Calculated properties

[LAK on r2SCAN geometries] InGaZnO₄ in the amorphous phase, O atom (bonded to 1 In, 1 Ga and 1 Zn; 2.87 Å from the defect) at an O vacancy (charge 0; the missing O was bonded to 1 Ga and 2 Zn; nearest metals Ga at 1.5 Å, Zn at 1.5 Å, Zn at 2.2 Å, Ga at 3.2 Å and Ga at 3.6 Å) (remark: such values missed their lab check; a learned potential made the glass): quadrupole coupling C_Q of ¹⁷O = 4.74 MHz